Calculated properties

| crystal | case | theory | remark | point-defect segregation energy from bulk NiAl (negative if exothermic) [eV] |
|---|---|---|---|---|
| diffusion of the interstitial N along the coincidence interface of NiAl(110) with Ru(0001) | 8:15 lattice match, 30° rotation, strains of -0.2% and -2.2% in Ru | GGA-PBEsol | the same calculation in r2SCAN missed its lab check; an idealized interface | -1.13 |
| diffusion of the interstitial N along the coincidence interface of NiAl(110) with N-terminated wurtzite AlN(000-1) | matched at 8:11 surface cells, rotated by 12.4°, AlN strained by 3.7% and -2.7% | GGA-PBEsol | the same calculation in r2SCAN missed its lab check; an idealized interface | -2.01 |
| interstitial N transport along the Σ5 (210)[001] symmetric tilt grain boundary of CsCl-prototype NiAl | - | r2SCAN meta-GGA | not checked against measurements | -1.75 |